First-principles data

HSE06 hybrid DFT gives monoclinic Ba1 S4 Sn3 (space group P2_1/c) a calculated lowest direct bandgap of 1.62 eV.
Boltzmann equation in the hybrid HSE06, with Tl's mass set to 39 gives tetragonal Te4 Tl1 Y1 (space group P4/nbm) (temperature: 300, mass of: Tl, mass: 39.0) an orientationally averaged κ_ph at T = 300 K from the BTE with HSE06 force constants and an artificial mass for one element of 0.97 W/m-K, a lattice thermal conductivity along the most conductive direction at 300 K from the Boltzmann transport equation (HSE06, atomic mass of one element changed) of 1.29 W/m-K, a HSE06 Boltzmann-transport lattice thermal conductivity κ_l along the poorest-conducting direction at 300 K after mass substitution on one element of 0.31 W/m-K, a lattice thermal conductivity anisotropy ratio κ_max/κ_min at 300 K (BTE, HSE06, one element's mass changed) of 4.13, an average κ_L without isotope scattering at 300 K (HSE06 BTE, one element's mass modified) of 0.97 W/m-K and a mean relative phonon linewidth at 300 K (BTE, HSE06, one element's mass changed) of 3.69 %.
r2SCAN meta-GGA gives Na6WP4 (space group P63mc) a magnetic moment per atom of 0.00 Bohr magnetons per atom.
HSE06+D3 predicts that rhombohedral Bi1 Sb1 Te3 (space group R3m) (remark: without spin-orbit coupling) has a calculated band gap of 0.42 eV.
r2SCAN meta-GGA predicts that a (100)-oriented surface of monoclinic In2 La1 Ni2 (space group C2/m) (no spin) has a work function Φ of 2.86 eV.
HSE06 hybrid DFT predicts that orthorhombic Bi1 Cs5 O1 (space group Immm) has a calculated lowest direct bandgap of 0.69 eV.
r2SCAN meta-GGA predicts that trigonal Al1 Ge1 O3 (space group P-31m) has a shear modulus of elasticity of 66 GPa and a Young's modulus E of 171 GPa.
r2SCAN, from the optical spectrum predicts that NbB3 (space group C2/c) has a free-carrier plasma energy of 4.83 eV.
r2SCAN meta-GGA gives Sc3Ge2S (space group Immm) a product λ⟨ω²⟩ of EPC constant and mean square phonon frequency in r2SCAN, with any SOC correction of 159 meV² and a r2SCAN logarithmically averaged phonon energy ħω_log, with the spin-orbit coupling correction if any of 17.1 meV.
r2SCAN meta-GGA predicts that V2N (space group Pnnm) has a formation energy from the elements of -1.08 eV atom⁻¹. In experiments on V2N (P-31m), the formation enthalpy is -264.5 kJ/mol (298 K).
r2SCAN with the gap of HSE06, with independent particles gives rhombohedral Rb1 Se2 Tb1 (space group R-3m) (gap: HSE06, wavelength: 354, period: 100, width: 30, height: 150) a refractive index n of the film at 354 nm of 3.08 and an imaginary refractive index k of the film at 354 nm of 0.20.
Boltzmann equation in r2SCAN gives orthorhombic barium sulfate (space group Pnma) a relative coherence contribution to the lattice thermal conductivity at 300 K (BTE, r2SCAN) of 38.29 %, a max/min LTC anisotropy at 300 K (DFT-r2SCAN + BTE) of 1.18, a smallest principal value of the lattice thermal conductivity tensor at 300 K from the Boltzmann transport equation with r²SCAN of 0.79 W/m-K, an average frequency-normalised phonon linewidth at 300 K (Boltzmann transport, r2SCAN) of 7.57 % and an avg. lattice thermal conductivity (LTC) at 300 K with the r2SCAN meta-GGA of 0.80 W/m-K. In experiments on BaSO4 (Pnma), the thermal conductivity is 1.33 W/(m K) (barite, polycrystal, 298 K).
r2SCAN meta-GGA predicts that orthorhombic Cu3 Sb1 Se3 (space group P2_12_12_1) has a r2SCAN-calculated ε_inf of 11.56.
r2SCAN, from the optical spectrum predicts that rhombohedral C3 N2 Zr8 (space group R-3m) has a free-carrier plasma energy of 2.89 eV.
HSE06 hybrid DFT predicts that rhombohedral Co1 Ga1 La2 O6 (space group R-3) has a calculated band gap of 3.68 eV.
r2SCAN meta-GGA gives Ni4GaGe3 (space group Pmc21) a majority-minus-minority spin polarisation of the current of 0.00 %, an ω_p,min over all directions of 2.85 eV, a maximum plasma frequency over all directions of 6.01 eV, a resistivity–MFP product of 13.5 10⁻¹⁶ Ω m², a ρ_0λ along the optimal transport axis of 8.8 10⁻¹⁶ Ω m² and a product of bulk resistivity and mean free path along the least favourable axis of 30.5 10⁻¹⁶ Ω m².